Calculated properties

Ca2Ni7Rh3 (space group P6/mmm); DFT-r2SCAN; volume: 15 Å^3/atom
CsPa6Te2 (space group I4/mmm); r²SCAN+rVV10 (remark: the magnetic order is undecided); max. atomic moment: 0.33 μ_B; saturation magnetization: 0.00 T; abs((N_↑ − N_↓)/(N_↑ + N_↓)) at E<sub>F</sub>: 0.00 %; magnetic energy difference ΔE = E<sub>other</sub> − E<sub>FM</sub> (lowest-energy other order): 0.0 meV per magnetic atom
monoclinic Ga<sub>2</sub>InNa<sub>3</sub>O<sub>6</sub> (space group C2/m, No. 12); DFT-HSE06; calculated bandgap: 4.5 eV
Mg2Al2O5 (space group C2/m); DFT-HSE06; net magnetization: 0.0 μB/atom
Sc2O3 (space group Pna21); DFT-HSE06; net magnetization: 0.0 μB/atom
rhombohedral PdCa<sub>4</sub>Se<sub>3</sub> (space group R-3m, No. 166); r²SCAN+rVV10; bulk elastic modulus: 52 GPa
CdZnGaAsS2 (space group P3m1); DFT-r2SCAN; shear modulus: 30 GPa; Young's modulus E: 79 GPa
CaO (space group P63/mmc), (21-30) surface; DFT-r2SCAN; surface formation energy: 0.9 J/m2; vs lab value: CaO (Fm-3m): mean surface energy = 1.37 J/m² (powder, 296 K, surface enthalpy from heat of solution, heat of dissolution)
monoclinic V<sub>3</sub>AlSr<sub>8</sub>O<sub>16</sub> (space group C2/m, No. 12); r²SCAN+U; mass per unit volume: 5.18 g/cm3; decomposition energy (negative if stable): 14 meV per atom
orthorhombic Ni<sub>3</sub>Fe (space group Cmmm, No. 65); DFT-r2SCAN; mass per unit volume: 8.86 g/cm3; decomposition energy (negative if stable): 70 meV per atom; cohesive energy per atom: 4.72 eV/atom; total DOS at the Fermi energy: 0.79 per eV per atom
trigonal Zr<sub>4</sub>Li<sub>8</sub>AsN<sub>7</sub> (space group P3m1, No. 156); DFT-r2SCAN; net magnetization: 0.0 μB/atom
triclinic TiZr<sub>2</sub>Cr<sub>2</sub>O<sub>12</sub> (space group P-1, No. 2); DFT-r2SCAN; calculated bandgap: 2.5 eV
cubic SnPtTe (space group P2<sub>1</sub>3, No. 198); DFT-r2SCAN; net magnetization: 0.0 μB/atom
KBaZrNbO6 (space group F-43m); DD-RSH-CAM with spin-orbit coupling; calculated bandgap: 4.7 eV
tetragonal ZnH<sub>4</sub>As<sub>2</sub>O<sub>8</sub> (space group I-42d, No. 122); DFT-r2SCAN; mass per unit volume: 2.97 g/cm3; decomposition energy (negative if stable): 40 meV per atom; cohesive energy per atom: 3.84 eV/atom
tetragonal Ta<sub>4</sub>Zr<sub>3</sub>Ba<sub>8</sub>O<sub>24</sub> (space group I4/mmm, No. 139); DFT-r2SCAN; bulk elastic modulus: 148 GPa